DFT results

formula; case; theory; specific surface energy [J/m^2]
rock-salt PbPo; (311) face; r²SCAN+rVV10; 0.44